Simulation summary

Task: estimate the RPBE on rescaled r2SCAN geometries result for H at a vacancy trap on the Si sublattice of CoSi2 (space group No. 225) (H coordinated by 1 Si and 2 Co) (remark: not checked against measurements).
Answer: E_b of interstitial H to the vacancy (no ZPE, E_b > 0 for attraction) 0.77 eV and vacancy trap binding energy for the hydrogen interstitial (attraction positive, r2SCAN ZPVE included) 0.82 eV